- Sc3SiN in P4/mbm, (100) surface, 6.0 Å film: BEEF-vdW work function Φ 2.95 eV
- tetragonal Sc2Ti2CBi2(001) surface in I4/mmm, film thickness 22.3 Å: mBEEF work function Φ 3.23 eV
- orthorhombic LaYPd2In4(010) surface in Amm2, film thickness 11.4 Å: v2-sregTM work function Φ 3.90 eV
- monoclinic RhZn2Ga(010) surface in P2_1/m, film thickness 4.1 Å: TM work function Φ 4.34 eV